We ran r2SCAN on the (101) surface plane of In3 La1 Sc2 (P4/mmm) (10.3 Å film) and found that its surface energy is 1.10 J/m².
When the (111) surface plane of Ga2 Mg6 N1 (Fm-3m) (5.0 Å film) is calculated with HSE06 (remark: doubtful: it includes the strain energy of another functional's geometry), the surface energy is 0.69 J/m².
When the (110) surface of ScSbSe (P4/nmm) (13.4 Å film) is calculated with HSE06 (remark: doubtful: it includes the strain energy of another functional's geometry), the surface energy is 0.44 J/m².
We ran r2SCAN+rVV10 on the (010) surface plane of Cr1 Nb5 (Cmmm) (6.7 Å film) (remark: doubtful: it includes the strain energy of another functional's geometry) and found that its surface energy is 2.47 J/m².
When the (010) surface plane of Hg3 S1 Te2 (Imm2) (20.1 Å film) is calculated with r2SCAN, the surface energy is 0.14 J/m².
When the (100) surface plane of Rh1 Ru3 (Imm2) (4.0 Å film) is calculated with PBEsol, the surface energy is 3.44 J/m².
We ran r2SCAN on the (10-10) surface plane of Ag1 Pd1 Zr1 (P6_3/mmc) (12.3 Å film) and found that its surface energy is 1.86 J/m².
When the (10-10) surface of CuSe2 (P63/mmc) (9.8 Å film) is calculated with r2SCAN+rVV10, the surface energy is 0.38 J/m².
We ran SOGGA on the (10-10) surface plane of Pb2 Sr1 Te3 (P-3m1) (11.9 Å film) and found that its surface energy is 0.55 J/m².
We ran HSE06 on the (010) surface plane of Br1 F3 K2 Pd1 (Amm2) (9.9 Å film) and found that its surface energy is 0.31 J/m².
When the (010) surface plane of Pt1 Ru6 Ta5 (Immm) (10.2 Å film) is calculated with r2SCAN+SOC (remark: doubtful: it includes the strain energy of another functional's geometry), the surface energy is 2.61 J/m².
We ran r2SCAN on the (100) surface plane of Cd3 Se1 Te4 Zn2 (I-4m2) (6.6 Å film) and found that its surface energy is 0.30 J/m².
When the (100) surface plane of beta-RbSiH3 (13.8 Å film) is calculated with r2SCAN, the surface energy is 0.17 J/m².
We ran PBEsol on the (11-20) surface plane of Ca3 In1 O1 (P6_3/mmc) (10.2 Å film) and found that its surface energy is 0.95 J/m².
When the (010) surface plane of N2 O1 Ta1 Y1 (Pmc2_1) (12.2 Å film) is calculated with vdW-DF3-opt2 (remark: doubtful: it includes the strain energy of another functional's geometry), the surface energy is 1.06 J/m².
When the (111) surface plane of vacancy-ordered double perovskite Cs2HfBr6 (Fm-3m) (6.2 Å film) is calculated with PET-OMAD-S (machine-learned potential), the surface energy is 0.05 J/m².
When the (101) surface plane of Al4 Ta2 Zr1 (I4/mmm) (4.2 Å film) is calculated with r2SCAN, the surface energy is 1.98 J/m².
We ran LDA on the (010) surface plane of Ag2 As1 S3 (Imm2) (5.7 Å film) (remark: doubtful: it includes the strain energy of another functional's geometry) and found that its surface energy is 0.38 J/m².
When the (110) surface plane of Ag1 Au1 Pd1 Sn1 (F-43m) (9.2 Å film) is calculated with r2SCAN (remark: doubtful: the cells may differ in a second way, such as a distortion that only some of them made, so their differences needn't come from the stated change), the surface energy is 0.73 J/m².
When the (110) surface plane of Fe3 Pd2 Pt1 (Pmmm) (4.3 Å film) is calculated with EAM (force field), the surface energy is 1.86 J/m².
When the (001) surface plane of N2 Sc1 Y1 (I4_1/amd) (11.6 Å film) is calculated with HSE06, the surface energy is 1.13 J/m².
When the (11-20) surface plane of Co4 Pd1 (R-3m) (8.9 Å film) is calculated with HSEsol (remark: doubtful: it includes the strain energy of another functional's geometry), the surface energy is 1.75 J/m².
We ran PBEsol on the (100) surface plane of Co1 Fe1 Ni3 (I4mm) (4.9 Å film) (remark: doubtful: the cells may differ in a second way, such as a distortion that only some of them made, so their differences needn't come from the stated change) and found that its surface energy is 2.82 J/m².
We ran PBEsol on the (101) surface of Rb2VCl4Br2 (I4/mmm) (11.5 Å film) and found that its surface energy is 0.07 J/m².
We ran r2SCAN on the (010) surface plane of S2 Se1 Y2 (Immm) (10.7 Å film) and found that its surface energy is 0.48 J/m².
We ran r2SCAN on the (100) surface plane of Ge1 Hf1 Ni1 (Pnma) (6.4 Å film) and found that its surface energy is 2.35 J/m².
When the (11-20) surface plane of Al1 As1 S1 Zn1 (R3m) (9.8 Å film) is calculated with LDA (remark: doubtful: it includes the strain energy of another functional's geometry), the surface energy is 0.71 J/m².
We ran HSE06 on the (010) surface plane of C4 Hf1 W3 (C2/m) (4.7 Å film) (remark: doubtful: it includes the strain energy of another functional's geometry) and found that its surface energy is 3.14 J/m².
When the (001) surface plane of Ag1 Ba4 Ge1 (C2/c) (6.2 Å film) is calculated with r2SCAN, the surface energy is 0.26 J/m².
When the (110) surface plane of Ca3 Ga2 Pt4 (C2/m) (7.8 Å film) is calculated with r2SCAN+SOC (remark: doubtful: it includes the strain energy of another functional's geometry), the surface energy is 1.12 J/m².
When the (110) surface plane of Ta1 Ti1 (P4/mmm) (8.2 Å film) is calculated with HSE06 (remark: doubtful: it includes the strain energy of another functional's geometry), the surface energy is 2.00 J/m².
When the (110) surface plane of Ag1 La1 Mg1 Y1 (P4mm) (5.3 Å film) is calculated with MS-PBEl (remark: doubtful: it includes the strain energy of another functional's geometry), the surface energy is 0.90 J/m².